{"formula": "isolated Re atom on substrate-free single-layer h-BN with a 21.8° misorientation tilt boundary of pentagons and heptagons having homonuclear N-N bonds", "xc": "RPBE on r²SCAN+rVV10 geometries", "remark": "the same calculation in r2SCAN+rVV10 missed its lab check", "−ΔE_ads at the most stable site, relative to the free atom [eV]": 1.91, "most favorable site energy, adatom on the perfect sheet as reference [eV]": -2.08}
{"formula": "molybdenum", "sg": "No. 229", "case": "interstitial B paired with interstitial N, 108-site cell, d(B–N) = 2.45 Å, 1 host neighbor in common, CN(B–Mo) = 6, CN(N–Mo) = 4", "xc": "r²SCAN", "remark": "not checked against measurements; the interaction reaches far, so further shells and periodic images may matter", "binding energy Eb (positive values indicate an attractive interaction) [eV]": -0.544}